Q: What does r2SCAN on HSE06 geometries give for the V_O–Ca_Ga center in monoclinic gallia (charge +2, spin 1/2, on the Ga site with 4 O at a mean 1.84 Å and the O site with 3 Ga at a mean 1.91 Å, about C1 symmetry, nucleus: Ga with 4 O at 1.83 to 1.86 Å, 3.36 Å from the atom with the most spin) (remark: the isotropic part lacks core polarization; in a test radical the isotropic part was over 25% off the all-electron value)?
A: The isotropic hyperfine parameter a(⁶⁹Ga) is -21.0 MHz and the dipolar hyperfine coupling T(⁶⁹Ga) (A∥ = A_iso + 2T) is 0.65 MHz.

Task: estimate the LAK on r2SCAN geometries result for a Ga atom (bonded to 4 O; 3.90 Å from the defect) at an O vacancy with one H 3.6 Å away (charge -1; as H on metal; the missing O was bonded to 3 In and 1 Ga; the metals nearest to the vacant site are Ga at 1.3 Å, In at 1.7 Å, In at 2.6 Å, In at 2.6 Å and In at 3.7 Å) in amorphous In-Ga oxide (In:Ga = 3:1) (remark: such values missed their lab check; a learned potential made the glass; metals trap two of the electrons, and in HSE06 such forms are almost never as stable as charge +1).
Answer: ⁷¹Ga quadrupolar coupling constant C_Q -14.5 MHz

Q: What does r2SCAN-D4/SMD//B3LYP-D4 with no outer waters and a literature proton hydration energy give for the aqueous half-reaction [Ru(NH3)4(H2O)2]⁴⁺ + e⁻ ⇌ [Ru(NH3)4(H2O)2]³⁺ (remark: the same calculation in ωB97M-V/SMD missed its lab check; the method's mean absolute error on like measurements is 0.26 V)?
A: The E° vs SHE is 2.24 V.

Q: What does transition-state theory on r2SCAN+rVV10 give for the reaction AlMe3 → AlMe2* + Me* (dissociative adsorption) on bare anatase TiO2(101) (simulation cell of area 1.16 nm²) (remark: this method missed its lab check on barriers)?
A: The log10 surface reaction rate constant (s⁻¹, from the adsorbed state, 100 °C) is 8.7, the log10 surface reaction rate constant (s⁻¹, from the adsorbed state, 200 °C) is 9.7, the log10 surface reaction rate constant (s⁻¹, from the adsorbed state, 300 °C) is 10.3 and the log10 surface reaction rate constant (s⁻¹, from the adsorbed state, 400 °C) is 10.8.